Relaxed structures from a DFT study of these cases:
- tetrakis(dimethylamido)hafnium adsorbed on a full inhibitor layer of butanethiol (bound by BuSH → C4H9S* + H*; 3.6 per nm²) on bare CoSi2(111), ending in a Si-Co-Si trilayer
- the reaction Hf(NMe2)4 → C8H23HfN4* + H* (by C-H scission; Hf(NMe2)4 = tetrakis(dimethylamido)hafnium) at a full inhibitor layer of butanethiol (bound by BuSH → C4H9S* + H*; 3.6 per nm²) on bare CoSi2(111), ending in a Si-Co-Si trilayer
- the reaction [C4H9S]* + Hf(NMe2)4 → NMe2* + [C4H9S]Hf(NMe2)3 (Hf(NMe2)4 = tetrakis(dimethylamido)hafnium) at a full inhibitor layer of butanethiol (bound by BuSH → C4H9S* + H*; 3.6 per nm²) on bare CoSi2(111), ending in a Si-Co-Si trilayer
- the reaction Hf(NMe2)4 → Hf(NMe2)3* + NMe2* (Hf(NMe2)4 = tetrakis(dimethylamido)hafnium) at a full inhibitor layer of butanethiol (bound by BuSH → C4H9S* + H*; 3.6 per nm²) on bare CoSi2(111), ending in a Si-Co-Si trilayer
- tetrakis(dimethylamido)hafnium adsorbed on a full inhibitor layer of butanethiol (bound by BuSH → C4H9S* + H*; 3.6 per nm²), less one molecule per cell, on bare CoSi2(111), ending in a Si-Co-Si trilayer
- the reaction Hf(NMe2)4 → C8H23HfN4* + H* (by C-H scission; Hf(NMe2)4 = tetrakis(dimethylamido)hafnium) at a full inhibitor layer of butanethiol (bound by BuSH → C4H9S* + H*; 3.6 per nm²), less one molecule per cell, on bare CoSi2(111), ending in a Si-Co-Si trilayer
- the reaction [C4H9S]* + Hf(NMe2)4 → NMe2* + [C4H9S]Hf(NMe2)3 (Hf(NMe2)4 = tetrakis(dimethylamido)hafnium) at a full inhibitor layer of butanethiol (bound by BuSH → C4H9S* + H*; 3.6 per nm²), less one molecule per cell, on bare CoSi2(111), ending in a Si-Co-Si trilayer
- the reaction Hf(NMe2)4 → Hf(NMe2)3* + NMe2* (Hf(NMe2)4 = tetrakis(dimethylamido)hafnium) at a full inhibitor layer of butanethiol (bound by BuSH → C4H9S* + H*; 3.6 per nm²), less one molecule per cell, on bare CoSi2(111), ending in a Si-Co-Si trilayer

They can include metastable forms and reference structures, such as a clean host or a free molecule. Learned potentials proposed many of the starting structures, and made any amorphous part.

A slab (C20Co27H54HfN4S3Si54), relaxed in r2SCAN+rVV10 with the first 27 atoms held:
163
Lattice="11.2586 0 0 -5.6293 9.7502 0 0 0 30" pbc="T T F"
Si 0 0 6
Si 3.753 0 6
Si 7.506 0 6
Si -1.876 3.25 6
Si 1.876 3.25 6
Si 5.629 3.25 6
Si -3.753 6.5 6
Si 0 6.5 6
Si 3.753 6.5 6
Co 0 2.167 6.766
Co 3.753 2.167 6.766
Co 7.506 2.167 6.766
Co -1.876 5.417 6.766
Co 1.876 5.417 6.766
Co 5.629 5.417 6.766
Co -3.753 8.667 6.766
Co 0 8.667 6.766
Co 3.753 8.667 6.766
Si 1.876 1.083 7.532
Si 5.629 1.083 7.532
Si 9.382 1.083 7.532
Si 0 4.333 7.532
Si 3.753 4.333 7.532
Si 7.506 4.333 7.532
Si -1.876 7.583 7.532
Si 1.876 7.583 7.532
Si 5.629 7.583 7.532
Si 0.001 2.149 9.027
Si 3.75 2.164 9.04
Si 7.503 2.15 9.034
Si -1.865 5.43 9.025
Si 1.874 5.432 9.024
Si 5.611 5.422 9.047
Si -3.777 8.665 9.034
Si 0.022 8.665 9.026
Si 3.751 8.679 9.021
Co 0.008 4.323 9.82
Co 7.511 4.327 9.82
Co -1.874 7.609 9.827
Co 1.876 1.069 9.871
Co 5.637 1.07 9.864
Co 9.373 1.074 9.863
Co 3.733 4.348 9.863
Co 1.91 7.591 9.878
Co 5.593 7.582 9.895
Si -1.875 3.247 10.604
Si 1.875 3.241 10.634
Si 5.625 3.259 10.578
Si 0.004 6.504 10.58
Si 7.502 6.504 10.57
Si 3.761 0.011 10.654
Si 3.752 6.483 10.707
Si 1.875 9.748 10.676
Si 5.618 9.742 10.664
Si 1.885 1.058 12.123
Si 5.64 1.112 12.131
Si 9.346 1.105 12.111
Si 0.008 4.317 12.051
Si 3.742 4.343 12.149
Si 7.529 4.362 12.091
Si -1.879 7.605 12.071
Si 1.919 7.596 12.146
Si 5.574 7.521 12.201
Co 5.64 3.293 12.867
Co -3.735 6.507 12.864
Co 0 6.495 12.885
Co 11.222 0.003 13.033
Co 1.85 3.211 13.027
Co -1.854 3.265 12.967
Co 3.791 0.045 13.072
Co 7.51 0.005 13.093
Co 3.724 6.421 13.168
Si 0.007 8.608 13.408
Si -0.027 2.159 13.495
Si 3.819 2.245 13.506
Si 7.472 2.286 13.538
Si -1.848 5.444 13.459
Si 1.792 5.374 13.465
Si -3.801 8.632 13.483
Si 3.756 8.649 13.599
Si 5.711 5.377 13.804
H -3.09 6.208 14.291
H -0.058 0.721 14.448
H -1.267 2.925 14.402
H 1.207 2.881 14.439
S 7.701 0.899 15.229
S -2.485 9.098 15.159
S 3.57 7.21 15.327
H 1.278 7.897 15.315
H 6.308 7.627 15.463
N 6.058 5.52 15.61
H 5.423 1.472 15.725
H 7.845 4.346 15.689
H 3.879 4.055 15.836
H 1.217 5.436 15.895
H 2.184 1.431 15.998
H 6.316 3.47 15.971
C 6.843 4.404 16.143
C 6.609 6.8 16.109
C 1.92 7.458 16.082
H -3.558 6.786 16.18
H 1.172 0.012 16.339
C 2.194 0.395 16.339
C 6.172 0.878 16.257
H -0.71 6.995 16.296
H 0.186 9.596 16.274
H -0.956 4.546 16.736
C 1.264 6.224 16.661
H 2.421 3.686 16.767
C 3.52 3.766 16.825
H 4.631 9.361 16.801
H 2.108 8.205 16.853
H 3.89 2.749 17.037
C -0.16 6.524 17.12
H 7.003 4.534 17.221
H 1.869 5.827 17.477
C -0.896 5.265 17.56
C 2.847 0.234 17.702
H 3.832 0.708 17.679
C 6.454 1.398 17.676
H 7.439 1.879 17.709
Hf 5.187 6.364 17.728
N 3.939 4.715 17.821
C 4.27 9.4 17.831
H 3.218 9.714 17.787
H 5.739 2.193 17.911
H -1.917 5.491 17.878
H -0.138 7.254 17.937
H -2.613 8.918 17.897
H 10.431 0.467 18.344
H -0.385 4.773 18.393
N 4.45 8.134 18.505
H 1.414 9.247 18.518
H 1.785 1.872 18.619
C 6.381 0.33 18.766
C 2.028 0.827 18.841
H -0.256 9.657 18.797
H 1.077 0.291 18.907
H 2.236 4.418 19.063
C 3.339 4.41 19.104
N 6.41 5.891 19.304
H 6.034 3.839 19.407
H 3.632 3.409 19.461
H -4.257 7.89 19.512
H 7.726 4.275 19.7
H -2.949 6.719 19.767
C 6.68 4.589 19.862
H 3.651 5.129 19.867
C 7.234 6.907 19.924
C 4.06 8.236 19.899
H 2.985 8.433 20.023
C 6.751 0.884 20.134
H 3.705 1.278 20.144
H 7.773 1.27 20.136
C 2.761 0.73 20.173
H 6.088 1.705 20.419
H 4.297 7.315 20.436
H 4.596 9.058 20.403
H -2.636 9.44 20.416
H 6.68 0.117 20.907
H 2.163 1.14 20.989
H 6.509 4.567 20.951
H 7.073 6.952 21.014

A slab (C20Co27H54HfN4S3Si54), relaxed in r2SCAN+rVV10 with the first 27 atoms held:
163
Lattice="11.2586 0 0 -5.6293 9.7502 0 0 0 30" pbc="T T F"
Si 0 0 6
Si 3.753 0 6
Si 7.506 0 6
Si -1.876 3.25 6
Si 1.876 3.25 6
Si 5.629 3.25 6
Si -3.753 6.5 6
Si 0 6.5 6
Si 3.753 6.5 6
Co 0 2.167 6.766
Co 3.753 2.167 6.766
Co 7.506 2.167 6.766
Co -1.876 5.417 6.766
Co 1.876 5.417 6.766
Co 5.629 5.417 6.766
Co -3.753 8.667 6.766
Co 0 8.667 6.766
Co 3.753 8.667 6.766
Si 1.876 1.083 7.532
Si 5.629 1.083 7.532
Si 9.382 1.083 7.532
Si 0 4.333 7.532
Si 3.753 4.333 7.532
Si 7.506 4.333 7.532
Si -1.876 7.583 7.532
Si 1.876 7.583 7.532
Si 5.629 7.583 7.532
Si 0.002 2.153 9.021
Si 3.75 2.17 9.035
Si 7.506 2.166 9.028
Si -1.871 5.432 9.023
Si 1.869 5.435 9.015
Si 5.619 5.427 9.035
Si -3.773 8.661 9.032
Si 0.005 8.658 9.027
Si 3.764 8.67 9.022
Co 0.008 4.329 9.814
Co 7.513 4.347 9.839
Co 1.878 1.072 9.87
Co 5.638 1.069 9.853
Co 9.378 1.075 9.86
Co 3.729 4.358 9.862
Co -1.892 7.596 9.859
Co 1.907 7.593 9.881
Co 5.617 7.574 9.926
Si 3.762 0.006 10.636
Si 1.871 3.243 10.606
Si -1.873 3.253 10.584
Si 5.625 3.257 10.559
Si 0 6.504 10.576
Si 5.626 9.748 10.65
Si 7.503 0.001 10.65
Si -3.75 6.505 10.653
Si 3.752 6.496 10.666
Si -0.001 4.335 12.039
Si 1.897 1.072 12.114
Si 5.631 1.098 12.11
Si 9.353 1.103 12.096
Si 3.711 4.339 12.123
Si 7.521 4.375 12.087
Si -1.914 7.592 12.114
Si 1.923 7.596 12.14
Si 5.591 7.521 12.205
Co 5.63 3.273 12.837
Co 0.014 6.508 12.889
Co 11.238 0.005 13.05
Co 1.846 3.225 13.013
Co -1.861 3.27 12.953
Co 3.797 0.038 13.062
Co 7.523 0.002 13.11
Co -3.732 6.48 13.05
Co 3.728 6.462 13.226
Si -1.794 5.437 13.436
Si 1.798 5.377 13.446
Si 0.017 8.624 13.38
Si -0.031 2.173 13.453
Si 3.817 2.25 13.493
Si 7.473 2.262 13.456
Si -3.768 8.668 13.472
Si 3.767 8.678 13.522
Si 5.614 5.318 13.602
H -0.049 0.754 14.444
H -1.268 2.917 14.381
H 1.168 2.936 14.412
N 6.734 5.805 14.96
S 7.677 0.944 15.22
H 7.658 3.905 15.182
H 1.19 7.767 15.223
S -2.456 9.177 15.171
H 5.927 7.71 15.384
H 1.813 1.382 15.537
H 5.385 1.564 15.549
S 3.459 7.122 15.487
C 7.382 4.773 15.769
C 6.536 6.926 15.826
H 3.563 4.384 16.087
H 0.936 5.46 16.077
H -3.765 7.343 16.148
C 1.763 7.447 16.1
C 2.344 0.693 16.19
C 6.11 1.022 16.166
H -2.975 5.183 16.232
H -0.938 6.983 16.276
H 0.123 9.746 16.272
H 6.693 4.451 16.564
H 3.159 1.24 16.665
H 0.349 2.726 16.809
C 1.03 6.304 16.772
H 6.112 6.573 16.804
H 1.853 8.302 16.771
H -5.048 9.364 16.759
H 3.916 2.946 17.039
H 2.271 3.616 17.013
C 3.337 3.875 17.028
H 10.325 1.585 17.154
C -0.357 6.78 17.181
C 1.434 0.096 17.252
C 6.324 1.677 17.535
H 5.966 2.71 17.513
C -0.091 2.119 17.604
H -1.225 4.832 17.558
H 1.571 5.942 17.654
H -0.273 7.74 17.705
H 7.397 1.749 17.753
H -3.652 9.07 17.805
H 4.195 9.27 17.895
Hf 4.319 6.556 17.956
C -1.09 5.79 18.066
C 0.917 1.158 18.223
N 3.68 4.689 18.18
H -2.078 6.171 18.332
H 2.555 9.716 18.313
H -0.489 2.803 18.357
H 4.544 0.977 18.539
H 1.77 1.717 18.625
H 0.246 9.603 18.567
C 5.633 0.917 18.664
C 3.44 9.192 18.691
H 6.31 4.416 18.909
H -0.541 5.6 18.995
N 3.164 7.808 19.002
H 0.459 0.658 19.081
N 5.852 6.428 19.308
C 3.351 4.056 19.437
H 7.699 5.379 19.43
H 3.773 3.044 19.492
H 9.45 -0.001 19.56
H 2.261 3.962 19.564
C 6.621 5.227 19.568
H 1.222 8.041 19.795
C 6.036 1.4 20.049
H -3.937 7.771 20.042
H 5.663 8.389 20.045
C 2.204 7.625 20.061
H 7.112 1.276 20.201
H 5.81 2.459 20.188
C 6.267 7.494 20.196
H 3.747 4.635 20.275
H 2.066 6.562 20.269
H 6.477 4.891 20.608
H 5.521 0.842 20.835
H 2.529 8.117 20.989
H 6.164 7.195 21.251

A slab (C10Co27H27NS2Si54), relaxed in r2SCAN+rVV10 with the first 27 atoms held:
121
Lattice="11.2586 0 0 -5.6293 9.7502 0 0 0 30" pbc="T T F"
Si 0 0 6
Si 3.753 0 6
Si 7.506 0 6
Si -1.876 3.25 6
Si 1.876 3.25 6
Si 5.629 3.25 6
Si -3.753 6.5 6
Si 0 6.5 6
Si 3.753 6.5 6
Co 0 2.167 6.766
Co 3.753 2.167 6.766
Co 7.506 2.167 6.766
Co -1.876 5.417 6.766
Co 1.876 5.417 6.766
Co 5.629 5.417 6.766
Co -3.753 8.667 6.766
Co 0 8.667 6.766
Co 3.753 8.667 6.766
Si 1.876 1.083 7.532
Si 5.629 1.083 7.532
Si 9.382 1.083 7.532
Si 0 4.333 7.532
Si 3.753 4.333 7.532
Si 7.506 4.333 7.532
Si -1.876 7.583 7.532
Si 1.876 7.583 7.532
Si 5.629 7.583 7.532
Si 3.754 2.143 9.034
Si 0.003 2.154 9.031
Si 7.503 2.165 9.04
Si -1.87 5.434 9.035
Si 1.861 5.438 9.022
Si 5.621 5.425 9.045
Si -3.749 8.673 9.023
Si -0.019 8.656 9.022
Si 3.759 8.669 9.028
Co 0.008 4.334 9.827
Co 3.731 4.327 9.816
Co 1.87 7.603 9.839
Co 1.89 1.069 9.885
Co 5.634 1.056 9.871
Co 9.375 1.075 9.864
Co 7.51 4.349 9.86
Co -1.894 7.595 9.89
Co 5.649 7.589 9.863
Si 0 0 10.648
Si 1.867 3.242 10.622
Si 5.617 3.249 10.554
Si -1.867 3.253 10.609
Si -0.001 6.505 10.619
Si 3.75 6.5 10.581
Si -3.751 6.51 10.684
Si -1.866 9.748 10.689
Si 1.874 9.743 10.669
Si 1.905 1.071 12.144
Si 5.633 1.067 12.146
Si 9.348 1.08 12.11
Si 3.69 4.315 12.079
Si 0.017 4.355 12.072
Si 7.505 4.391 12.129
Si 1.885 7.588 12.102
Si 5.621 7.556 12.13
Si -1.917 7.595 12.169
Co 5.625 3.263 12.83
Co 0.004 6.49 12.941
Co 3.749 6.476 12.875
Co 11.24 0.019 13.026
Co 1.845 3.241 13.015
Co -1.87 3.274 12.956
Co 3.802 0.023 13.138
Co 7.492 6.501 13.112
Co 1.888 9.732 13.103
Si -0.034 2.183 13.464
Si 3.807 2.254 13.504
Si 7.473 2.253 13.497
Si -1.823 5.44 13.489
Si 0.043 8.585 13.511
Si 3.766 8.573 13.486
Si 5.526 5.346 13.585
Si 1.901 5.454 13.553
Si -3.79 8.678 13.554
H -0.079 0.749 14.433
H -1.279 2.922 14.384
H 1.139 2.979 14.409
N 6.535 5.915 14.967
S 7.763 0.887 15.201
H 7.607 4.102 15.234
H 5.496 7.732 15.308
S -2.516 9.189 15.274
H 1.747 1.403 15.484
H 5.49 1.48 15.7
C 7.218 4.932 15.817
C 5.992 6.941 15.864
C 2.336 0.822 16.188
C 6.251 0.9 16.231
H 8.051 5.418 16.335
H 0.273 9.618 16.314
H 6.809 7.371 16.448
H 3.161 1.454 16.528
H 5.264 6.489 16.548
H 6.515 4.539 16.561
H 0.566 2.994 16.699
H -0.776 1.901 17.039
H -4.995 9.532 16.97
C 1.495 0.337 17.356
C 0.056 2.446 17.494
H 7.044 2.472 17.468
C 6.572 1.491 17.594
H 4.627 2.32 17.972
H -3.549 9.391 17.967
H 7.308 0.858 18.101
C 0.997 1.494 18.225
H -0.363 3.186 18.178
H 4.816 0.665 18.524
C 5.326 1.633 18.462
H 1.858 2.048 18.616
H 0.484 1.071 19.094
H 6.118 3.127 19.817
C 5.647 2.143 19.86
H 6.336 1.469 20.374
H 4.747 2.23 20.47

A molecule (C10H27HfN3S), relaxed in r2SCAN+rVV10:
42
C10H27HfN3S
C -3.617 -1.314 -1.113
C -2.646 -0.166 -0.876
C -2.584 0.807 -2.043
C -1.58 1.936 -1.861
S 0.178 1.436 -2.093
H -3.326 -1.895 -1.991
H -3.65 -1.993 -0.259
H -4.63 -0.942 -1.285
H -1.649 -0.583 -0.687
H -2.919 0.379 0.034
H -2.356 0.267 -2.968
H -3.577 1.254 -2.178
H -1.696 2.396 -0.877
H -1.746 2.714 -2.606
Hf 0.884 0.282 -0.04
C -0.304 2.192 1.814
N -0.236 0.765 1.557
C -1.015 -0.011 2.492
H 0.09 2.45 2.807
H 0.287 2.748 1.074
H -1.335 2.569 1.756
H -0.939 -1.073 2.254
H -2.078 0.269 2.461
H -0.671 0.136 3.526
C 0.221 -2.536 -1.268
N 0.869 -1.736 -0.249
C 1.665 -2.558 0.644
H -0.312 -1.902 -1.978
H -0.501 -3.243 -0.831
H 0.953 -3.129 -1.836
H 2.165 -1.941 1.397
H 1.044 -3.294 1.175
H 2.441 -3.116 0.1
C 3.71 0.537 -0.675
N 2.78 0.815 0.402
C 3.417 1.406 1.553
H 4.181 1.453 -1.059
H 4.508 -0.15 -0.36
H 3.194 0.066 -1.523
H 2.683 1.593 2.339
H 4.196 0.748 1.967
H 3.901 2.362 1.304
